Computed values

rev-vdW-DF2 gives a 6-atom Fe cluster on monolayer MoTe2 (unreacted with the surface) (remark: the same calculation in r2SCAN+rVV10 missed its lab check; a larger cell may hold a lower, longer shape; the flat form isn't level) an energy difference between heaped or upright and flat-lying structures (former minus latter) of -0.85 eV.

HSE gives N_O near the a-SiO2/a-InGaZnO4 interface (model 2) (3.5 Å into the amorphous InGaZnO4 from interface 2) (remark: one site in one model; this method missed its lab check) an E_t − E_v (0/-1), a-InGaZnO4 of 1.53 eV.

r²SCAN gives an O atom (bonded to 3 Ga; 3.65 Å from the defect) at an O vacancy holding two H (charge +2; as one H on metal and a hydroxyl; the missing O was bonded to 3 Ga; nearest metals Ga at 1.9 Å, Ga at 2.0 Å, Ga at 2.1 Å, Zn at 3.0 Å and Ga at 3.1 Å) in amorphous Ga-Zn oxide (Ga:Zn = 5:1) (remark: not checked against measurements; a learned potential made the glass; without the cell's charged background, about 0.2 eV higher per unit of positive charge; with the core hole its sign may differ) an initial-state contribution to the O 1s binding energy shift from the average over O atoms in the defect-free film of -0.33 eV and an O 1s binding energy shift without final-state effects, relative to the same atom in the absence of the defect of 0.02 eV.

binary-encounter-Bethe (BEB) theory on G0W0 levels//ωB97X-D3(BJ) gives gaseous GeBrI3 (name: bromotriiodogermane) (remark: not checked against measurements) an incident electron energy at maximum ionization cross section of 54 eV.

HSE predicts that an N dangling bond backed by two Ga and one Al, with the N replaced by O, near the Si3N4/polar Al0.25Ga0.75N interfaces (1.1 Å into the Al0.25Ga0.75N from interface 2, the N face, (000-1), of Al0.25Ga0.75N against Si3N4) (remark: one site in one model; not checked against measurements) has a passivation reaction energy (exothermic negative), exchanging atoms with O2 and N2 gas molecules, Fermi level at mid-gap of Al0.25Ga0.75N of -4.37 eV.

r²SCAN predicts that an O atom (neighbours Ga at 1.87 Å (which has 4 O), Ga at 1.91 Å (5 O), Zn at 2.02 Å (4 O)) in amorphous In-Ga-Zn oxide (In:Ga:Zn = 1:1:4) (defect-free, quenched sample 6) (remark: not checked against measurements; a learned potential made the glass) has an initial-state contribution to the O 1s binding energy shift from the average over O atoms in the defect-free film of 0.38 eV.

HSE06 ΔSCF on r²SCAN+rVV10 geometries predicts that a C atom (bonded to H, O and 2 C) of intact adsorbed iPrOH on clean In0.5Ga0.5As(110) surface (coverage 0.69 per nm²) (remark: not checked against measurements; the alloy is an ordered stand-in) has a ΔE_B(C 1s) relative to C(H, O, 2 C) in gaseous iPrOH of -0.37 eV.

r²SCAN on HSE06 geometries predicts that a pair made of magnesium-site boron and oxygen-site fluorine (BMg–FO) in B1 MgO (charge +1, spin 1/2, about Cs symmetry, nucleus: O with 5 Mg at 1.97 to 2.06 Å, 2.77 Å from the atom with the most spin, mean of 2 alike) has an oxygen-17 quadrupole coupling constant (QCC) of 1.40 MHz and a spin density integrated over the atom's Voronoi cell of 0.043 electrons.